Within HSE06, ThO$_2$ (thorium(IV) oxide) (Fm-3m) (P = 6 GPa) is found to have a calculated electronic band gap of 6.20 eV. Experimentally, ThO2 (Fm-3m) at ambient pressure has a band gap of 5.75 eV. Within HSE12, Ag$_2$GaAlO$_4$ (I-4) is found to have a calculated electronic band gap of 2.51 eV. Li$_3$UO$_4$ (I4/mmm) (uniaxially strained by +1% along [100]) was studied in PBEsol, where its calculated electronic band gap equals 0.18 eV. Within HSE06, NiV (Pm-3m) is found to have a calculated electronic band gap of 0.00 eV. Within HSE06, YSc$_3$Zn$_4$ (P4/mmm) is found to have a calculated electronic band gap of 0.00 eV. MgV$_2$S$_6$ (C2/m) (ε$_{biax}$ = +1.5% in the (001) plane) was studied in TASK, where its calculated electronic band gap equals 1.08 eV. Within HSE06, FeGa$_2$Te$_4$ (P-42m) (-3.6% [001] uniaxial strain, lateral dimensions fixed) (remark: not the ground state) is found to have a calculated electronic band gap of 0.87 eV. Within PBEsol, MgCu$_2$SnSe$_3$Te (Cm) is found to have a calculated electronic band gap of 0.00 eV. Co2AlSi2 (P-3m1) (+1.5% biaxial strain in the (10-10) plane) was studied in PBEsol+DMFT, where its calculated electronic band gap equals 0.00 eV. Within r2SCAN, Cs$_2$Na$_2$STe (P4mm) is found to have a calculated electronic band gap of 2.66 eV. Within MN15-L, Li2AcAlSe3S (Cm) is found to have a calculated electronic band gap of 2.62 eV. Ti$_2$MoAl$_5$ (I4/mmm) was studied in LDA, where its calculated electronic band gap equals 0.00 eV.